Simulation summary

MnCu<sub>4</sub>ZnAl<sub>2</sub> [P4/mmm] by DFT-LDA → density of states within about 0.4 eV of the Fermi level 0.394 states/eV per atom, spin polarisation near the Fermi level -16.41 %, largest spin moment on one atom 2.844 μB
CoNi [P4/mmm], 3 + 3 superlattice by GGA-PBEsol → density 9.432 g/cm³, mean distance to the nearest neighbour 2.442 Å, lattice constant a 2.443 Å, lattice constant c 10.41 Å, mean distance from Ni to its 12 nearest neighbours 2.450 Å, mean distance from Co to its 12 nearest neighbours 2.443 Å